Computed values

[r2SCAN meta-GGA] Sr2CoGa3 in P63/mmc: mean Bader basin volume (Sr) = 19.4 Å³, mean Bader basin volume (Co) = 18.9 Å³, mean Bader basin volume (Ga) = 24.3 Å³
[r2SCAN meta-GGA] PrIrP in I41md: mean Bader basin volume (Pr) = 18.9 Å³, mean Bader basin volume (Ir) = 22.9 Å³, mean Bader basin volume (P) = 18.8 Å³
[r2SCAN+U] monoclinic Fe6O7F5 in C2, No. 5: mean Bader basin volume (Fe) = 7.6 Å³, mean Bader basin volume (O) = 12.9 Å³, mean Bader basin volume (F) = 12.1 Å³
[r2SCAN meta-GGA] monoclinic Hf2TiNi2Pt2As4 in Pm, No. 6: mean Bader basin volume (Hf) = 13.0 Å³, mean Bader basin volume (Ti) = 10.4 Å³, mean Bader basin volume (Ni) = 12.4 Å³, mean Bader basin volume (Pt) = 20.9 Å³, mean Bader basin volume (As) = 19.6 Å³
[r2SCAN meta-GGA] monoclinic Ba8Pt3Au2 in C2/m, No. 12: mean Bader basin volume (Ba) = 38.8 Å³, mean Bader basin volume (Pt) = 43.6 Å³, mean Bader basin volume (Au) = 57.9 Å³
[r2SCAN meta-GGA] hexagonal Li5Ni3N3 in P-62m, No. 189: mean Bader basin volume (Li) = 3.3 Å³, mean Bader basin volume (Ni) = 19.8 Å³, mean Bader basin volume (N) = 16.3 Å³
[r2SCAN meta-GGA] Ca2ZrRh4As3 in P-4m2: mean Bader basin volume (Ca) = 13.2 Å³, mean Bader basin volume (Zr) = 14.7 Å³, mean Bader basin volume (Rh) = 20.7 Å³, mean Bader basin volume (As) = 19.8 Å³
[r2SCAN meta-GGA] DyRe2 in P63/mmc: mean Bader basin volume (Dy) = 15.0 Å³, mean Bader basin volume (Re) = 20.2 Å³
[r2SCAN meta-GGA] tetragonal Ca8H2As4O in I4/mmm, No. 139: mean Bader basin volume (Ca) = 14.1 Å³, mean Bader basin volume (H) = 9.7 Å³, mean Bader basin volume (As) = 43.1 Å³, mean Bader basin volume (O) = 14.9 Å³
[r2SCAN+rVV10] monoclinic RbTaOBr2Cl2 in C2, No. 5: mean Bader basin volume (Rb) = 26.0 Å³, mean Bader basin volume (Ta) = 10.7 Å³, mean Bader basin volume (O) = 14.8 Å³, mean Bader basin volume (Br) = 34.9 Å³, mean Bader basin volume (Cl) = 32.4 Å³
[r2SCAN+rVV10] trigonal TlPbBiCl6 in P-31c, No. 163: mean Bader basin volume (Tl) = 33.0 Å³, mean Bader basin volume (Pb) = 24.6 Å³, mean Bader basin volume (Bi) = 20.4 Å³, mean Bader basin volume (Cl) = 35.3 Å³
[r2SCAN meta-GGA] La2Ir4GaGe3 in P-4m2: mean Bader basin volume (La) = 20.1 Å³, mean Bader basin volume (Ir) = 22.3 Å³, mean Bader basin volume (Ga) = 13.2 Å³, mean Bader basin volume (Ge) = 14.7 Å³
[r2SCAN meta-GGA] LiNiPa2S5 in Cmc21: mean Bader basin volume (Li) = 3.6 Å³, mean Bader basin volume (Ni) = 12.0 Å³, mean Bader basin volume (Pa) = 18.8 Å³, mean Bader basin volume (S) = 22.5 Å³
[r2SCAN meta-GGA] tetragonal BiInSnO6 in P4_2nm, No. 102: mean Bader basin volume (Bi) = 12.6 Å³, mean Bader basin volume (In) = 11.5 Å³, mean Bader basin volume (Sn) = 10.1 Å³, mean Bader basin volume (O) = 13.7 Å³
[r2SCAN meta-GGA] Rh2IrAu in P4/mmm: mean Bader basin volume (Rh) = 13.8 Å³, mean Bader basin volume (Ir) = 14.7 Å³, mean Bader basin volume (Au) = 16.7 Å³
[r2SCAN+rVV10] Sn2Se3 in Cc: mean Bader basin volume (Sn) = 23.8 Å³, mean Bader basin volume (Se) = 36.3 Å³
[r2SCAN meta-GGA] tetragonal Pt2ZnGa in P4/mmm, No. 123: mean Bader basin volume (Pt) = 18.3 Å³, mean Bader basin volume (Zn) = 10.1 Å³, mean Bader basin volume (Ga) = 10.9 Å³
[r2SCAN+U] Rb3Y3PuO8 in R-3m: mean Bader basin volume (Rb) = 24.9 Å³, mean Bader basin volume (Y) = 13.0 Å³, mean Bader basin volume (Pu) = 16.4 Å³, mean Bader basin volume (O) = 17.2 Å³
[r2SCAN meta-GGA] orthorhombic LaPtCuAl5 in Imm2, No. 44: mean Bader basin volume (La) = 22.6 Å³, mean Bader basin volume (Pt) = 37.2 Å³, mean Bader basin volume (Cu) = 26.0 Å³, mean Bader basin volume (Al) = 11.8 Å³
[r2SCAN meta-GGA] cubic TiPdAuAl in F-43m, No. 216: mean Bader basin volume (Ti) = 9.8 Å³, mean Bader basin volume (Pd) = 20.7 Å³, mean Bader basin volume (Au) = 24.1 Å³, mean Bader basin volume (Al) = 8.2 Å³
[r2SCAN meta-GGA] hexagonal Y3PtIn3Ge2 in P-62m, No. 189: mean Bader basin volume (Y) = 16.8 Å³, mean Bader basin volume (Pt) = 26.1 Å³, mean Bader basin volume (In) = 22.3 Å³, mean Bader basin volume (Ge) = 28.4 Å³
[r2SCAN meta-GGA] Mg4Pt5Cu in P4/mmm: mean Bader basin volume (Mg) = 5.1 Å³, mean Bader basin volume (Pt) = 24.0 Å³, mean Bader basin volume (Cu) = 10.1 Å³
[r2SCAN+U] monoclinic MgMnF4 in P2_1/c, No. 14: mean Bader basin volume (Mg) = 4.5 Å³, mean Bader basin volume (Mn) = 10.1 Å³, mean Bader basin volume (F) = 14.3 Å³
[r2SCAN meta-GGA] tetragonal Sr2CoGaN in P4/mmm, No. 123: mean Bader basin volume (Sr) = 19.4 Å³, mean Bader basin volume (Co) = 19.4 Å³, mean Bader basin volume (Ga) = 35.2 Å³, mean Bader basin volume (N) = 15.2 Å³